Na₂ZrSiO₅ [P2₁/c] | r²SCAN | electron density of states mass: 0.71 m_e | effective density of conduction states at 300 K: 1.5e+19 per cm³ | distance to the next conduction band: 0.11 eV | hole mass: 1.7 m_e | hole density of states mass: 7.1 m_e | effective density of valence states at 300 K: 4.8e+20 per cm³
LiCuScF6 [P42nm] | r2SCAN+U | electrons per atom (filled shells, Cu 3d): 9.1 | band centre from the valence band top (filled shells, Cu 3d): -2.91 eV | electrons per atom (filled shells, Sc 3d): 1.0 | band centre from the valence band top (filled shells, Sc 3d): -3.51 eV | electrons per atom (filled shells, F 2p): 5.7 | band centre from the valence band top (filled shells, F 2p): -2.87 eV
Na3Pr2TmSe6 [C2/m] | r2SCAN+rVV10 | mean Bader basin volume (Na): 9.6 Å³ | mean Bader basin volume (Pr): 20.4 Å³ | mean Bader basin volume (Tm): 15.3 Å³ | mean Bader basin volume (Se): 38.5 Å³
CaTi₃O₇ [Pnma] | r²SCAN | electrons per atom (filled shells, Ti 3d): 2.0 | band centre from the valence band top (filled shells, Ti 3d): -2.48 eV | electrons per atom (filled shells, O 2p): 4.9 | band centre from the valence band top (filled shells, O 2p): -1.91 eV
Ca₂Ni₄ZnGe₃ [P-4m2] | r²SCAN | interband ε2 (3 eV): 6.7 | interband ε2 (5 eV): 6.2
NiCu₃ [Cmmm] | r²SCAN | interband ε2 (0.5 eV): 41 | interband ε2 (0.75 eV): 42 | interband ε2 (1 eV): 43 | interband ε2 (1.25 eV): 35 | interband ε2 (1.5 eV): 28 | interband ε2 (2 eV): 17
MgAu₂F₈ [C2/m] | r2SCAN+rVV10 | electron mass (along b): 0.65 m_e | electron mass (at 2° from a): 1.5 m_e | electron mass (at 2° from the normal to the ab plane): 27 m_e
CaMnCoP₂ [I-4m2] | r²SCAN (remark: metallic, and in good metals electrons carry most of the heat) | bulk over shear modulus: 1.58 | longitudinal sound speed: 5.06 km/s | transverse sound speed: 2.97 km/s | mean sound speed: 3.29 km/s | Debye temperature: 388 K | minimum lattice thermal conductivity: 0.96 W/(m K)
LaTaSi₃ [P6₃/mmc] | r²SCAN | volume: 19 Å³/atom
Ca₂Zn₁₅In₂ [R-3m] | r²SCAN | interband ε2 (0.5 eV): 120 | interband ε2 (0.75 eV): 73 | interband ε2 (1 eV): 58 | interband ε2 (1.25 eV): 48 | interband ε2 (1.5 eV): 43 | interband ε2 (2 eV): 38
CaZrTi₂O₇ [P-1] | r2SCAN shifted to the HSE06 gap | refractive index at long wavelengths: 2.16 | electronic permittivity: 4.68 | refractive index at 589 nm: 2.23 | birefringence at long wavelengths: 0.086 | birefringence at 589 nm: 0.093 | Abbe number: 26
RbAg₂PO₄ [I-42m] | r²SCAN | electron mass (in the ab plane): 0.39 m_e | electron mass (along c): 0.47 m_e
Ca8Rh2Zn [Cm] | r²SCAN | computed band gap: 0.0 eV
Cs₂InTiBr₆ [C2/m] | r2SCAN+U+rVV10 shifted to the HSE06 gap | computed onset above band gap: 0.12 eV | onset of direct absorption at 10 per μm: 3.40 eV | direct absorption at 589 nm: 0.00 per μm | efficiency of an ideal solar cell 0.5 μm thick by direct absorption: 14.9 %
Ni₇SbP₂ [I4/mmm], recoil-free γ-ray resonance absorption by antimony-121 | r²SCAN | isomer shift against InSb (Sb): 3.43 mm/s | quadrupole coupling (Sb): -0.33 mm/s | field gradient Vzz (Sb): 0.74 ×10²¹ V/m² | field gradient's asymmetry (Sb): 0.00
Sr₄Au₂O [I4/mmm] | r²SCAN | colour CIELAB (L*): 79 | colour CIELAB (a*): -1 | colour CIELAB (b*): 19 | colour CIELAB (C*): 19
CaPdGa₂Al [Imm2] | r²SCAN | mean Bader basin volume (Ca): 14.2 Å³ | mean Bader basin volume (Pd): 27.5 Å³ | mean Bader basin volume (Ga): 21.5 Å³ | mean Bader basin volume (Al): 11.2 Å³
Ru₂RhAl₃ [Cmmm], recoil-free γ-ray resonance absorption by ruthenium-99 | r²SCAN | isomer shift against Ru metal (Ru): -0.42 mm/s | quadrupole coupling (Ru): -0.18 mm/s | field gradient Vzz (Ru): -2.28 ×10²¹ V/m² | field gradient's asymmetry (Ru): 0.12
Nb14MoIr [P4/mmm] | r²SCAN | width of hyperbolic range: 0.00 eV | mean interband ε2 from 800 to 2500 nm: 38
YAg₂ScSe₄ [P2/m] | r²SCAN | volume: 23 Å³/atom
CaPd₆Sb₄ [P-6m2] | r²SCAN | volume: 20 Å³/atom
BaSc₂S₃ [P-3m1] | r²SCAN | reflectance (450 nm): 7 % | reflectance (550 nm): 13 % | reflectance (633 nm): 48 % | reflectance (650 nm): 52 %
La₃PdIn₁₁ [P4/mmm] | r²SCAN | plasma frequency: 4.49 eV | rms Fermi velocity: 6.64 ×10⁵ m/s | resistivity times mean free path: 17.6 ×10⁻¹⁶ Ω m² | lowest plasma frequency: 3.17 eV | highest plasma frequency: 5.02 eV | resistivity times mean free path along best axis: 14.4 ×10⁻¹⁶ Ω m²
spinel MgSc₂Te₄ | r2SCAN + SOC | valence split off energy: 0.91 eV | valence spin splitting: 0.00 meV | valence spin splitting coefficient α: 0.00 eV Å | conduction spin splitting: 0.00 meV | conduction spin splitting coefficient α: 0.00 eV Å
ordered Ge₀.₅Si₀.₅ [P2₁] | r2SCAN + SOC | valence split off energy: 0.17 eV | valence spin splitting: 0.00 meV | conduction spin splitting: 0.00 meV
RbCeAgSe3 [Cmcm] | HSE | computed band gap: 1.6 eV
Ba₂MgPt₂Sn₃ [Cm] | r²SCAN | states at the Fermi level: 0.39 per eV per atom
Sc₂Pt₉Sb [P4/mmm] | r²SCAN | permittivity at 633 nm (ε1): 18 | permittivity at 633 nm (ε2): 27
Sc5CoPt4 [P4/mmm] | r²SCAN | states at the Fermi level per eV per atom of its element (Sc 3d): 0.46 | states at the Fermi level per eV per atom of its element (Co 3d): 0.23 | states at the Fermi level per eV per atom of its element (Pt 5d): 0.26
NiPdPtAl [Pmmm] | r²SCAN | electrons per atom (filled shells, Ni 3d): 8.8 | band centre from the Fermi level (filled shells, Ni 3d): -1.60 eV | electrons per atom (filled shells, Pd 4d): 9.3 | band centre from the Fermi level (filled shells, Pd 4d): -3.60 eV | electrons per atom (filled shells, Pt 5d): 9.0 | band centre from the Fermi level (filled shells, Pt 5d): -3.73 eV
CeYAl₂O₆ [Imm2] | r2SCAN+U | energy above hull: 25 meV/atom | density: 6.01 g/cm³
Ti₂Pd₃Au₂ [C2/m] | r²SCAN | reflectance (450 nm): 51 % | reflectance (550 nm): 53 % | reflectance (633 nm): 53 % | reflectance (650 nm): 53 %